Computed values

CaCuPtSi2 in I-4m2, #119 was studied in DFT-r2SCAN, where its lowest optical phonon at the zone centre (negative if imaginary) equals 95.95 cm⁻¹.
iron(II) selenide in P6_3/mmc, #194 was studied in DFT-PBEsol, where its lowest optical phonon at the zone centre (negative if imaginary) equals 105.8 cm⁻¹.
Within DFT-PBEsol, Ba4OS3 in C2/m, #12 (same cell size and shape as Ra4S3O) is found to have a lowest optical phonon at the zone centre (negative if imaginary) of -111.9 cm⁻¹, a mean electronic relative permittivity of 4.934 and a long-wavelength refractive index (mean over directions) of 2.221.
Within DFT-PBEsol, Hf2PtSi2 in Immm, #71 is found to have a lowest optical phonon at the zone centre (negative if imaginary) of 107.2 cm⁻¹.
VRuCoSi3 in R3m was studied in DFT-PBEsol, where its lowest optical phonon at the zone centre (negative if imaginary) equals 151.8 cm⁻¹.
BiLaMg2O6 in R-3, #148 was studied in DFT-r2SCAN, where its lowest optical phonon at the zone centre (negative if imaginary) equals 88.53 cm⁻¹.
LiPdTiTl in F-43m, #216 was studied in BEEF-vdW, where its lowest optical phonon at the zone centre (negative if imaginary) equals 140.3 cm⁻¹.
PdZn2 in Fm-3m (on the lattice of PdAl2) was studied in DFT-PBEsol, where its lowest optical phonon at the zone centre (negative if imaginary) equals 151.0 cm⁻¹.
Si2TiZr in P2_1/m, #11 was studied in PET-OMat-S (machine-learned potential), where its lowest optical phonon at the zone centre (negative if imaginary) equals 164.0 cm⁻¹.
Cs5AuO2Se in P4/mmm was studied in optB88-vdW, where its lowest optical phonon at the zone centre (negative if imaginary) equals -109.5 cm⁻¹.
CGe3PbSi3 in Pmm2, #25 was studied in GFN1-xTB (tight binding), where its lowest optical phonon at the zone centre (negative if imaginary) equals 54.02 cm⁻¹.
Within DFT-PBEsol, Zn2Si in Fm-3m (-2% biaxial strain in the (001) plane) is found to have a lowest optical phonon at the zone centre (negative if imaginary) of 131.5 cm⁻¹.